Simulation summary

Crystal & Space group & Case & Functional & Shortest hydrogen-ruthenium distance [Å] & Shortest hydrogen-titanium distance [Å] & Distance between the H atom and the closest Ru site of the perfect lattice [Å] \\
\hline
RuTi & Pm-3m & interstitial H, most stable site, H next to 2 Ru and 2 Ti & DFT-r2SCAN & 1.69 & 1.97 & 1.59 \\